According to r2SCAN+rVV10, a two-dimensional crystal of MoS2Te2W (Pm, monoclinic) (1 layer) has a cleavage energy of 0.19 J/m^2.
According to DFT-PBEsol, the (11-20) facet of CdSeTe4Zn4 (R3m, rhombohedral) (8.6 Å film) has a surface energy per unit area of 0.27 J/m^2.
According to DFT-PBEsol, the point defect V_O^0 (next to 1 Cu and 2 Si) in CuGaO6Si2 (R3, rhombohedral) (40-atom cell, from the pure elements) has a defect formation energy of 4.22 eV.
At the DFT-HSE06 level, Ga substituting for Al (site 5 of 6) in Al3P2As (Pm) (1 in 12) shows a calculated widest gap in the density of states around E_F of 1.970 eV and a calculated energy gap between occupied and unoccupied states of 1.970 eV.